Simulation summary

BiCuS2 [I-42d] by vdW-DF -> E_form -0.3 eV per atom; vs experiment: BiCuS2 (Pnma): formation enthalpy = -138.2 kJ/mol (298 K, EMF)
Ni2LaMgSb2 [P-3m1] by AM05 (remark: doubtful: it includes the strain energy of another functional's geometry) -> E_form -0.6 eV per atom
UAgAl [P63/mmc] by SevenNet-l3i5 (machine-learned potential) -> E_form 0.0 eV per atom
ZrAl2BaO6 [R-3] by SevenNet-l3i5+D3(BJ) (machine-learned potential) -> E_form -3.1 eV per atom
CsNbO3 [P4mm] by SCAN+rVV10 -> E_form -2.8 eV per atom
Hg2Cd3Te5 [R3m] by rSCAN (remark: doubtful: it includes the strain energy of another functional's geometry) -> E_form -0.4 eV per atom
Pd4La2Si4ON [P4/mmm] by MS1 (remark: doubtful: it includes the strain energy of another functional's geometry) -> E_form -1.1 eV per atom
In2Ag6Ni3 [C2/m] by r²SCAN+rVV10 -> E_form 0.1 eV per atom